beryllium diiodide [Ibam], temperature: 300; r²SCAN+rVV10; lattice thermal conductivity in its best direction at 300 K by the Boltzmann equation in r2SCAN 3.41 W/(m K); mean lattice thermal conductivity with one isotope of each element at 300 K by the Boltzmann equation in r2SCAN 1.48 W/(m K); share of the heat-carrying phonons' scattering that is by four-phonon collisions at 300 K by the Boltzmann equation in r2SCAN 21.4 %; free path beyond which half of the heat is carried at 300 K by the Boltzmann equation in r2SCAN 8.7 nm; lattice thermal conductivity along a at 300 K by the Boltzmann equation in r2SCAN 0.52 W/(m K); lattice thermal conductivity along b at 300 K by the Boltzmann equation in r2SCAN 0.51 W/(m K)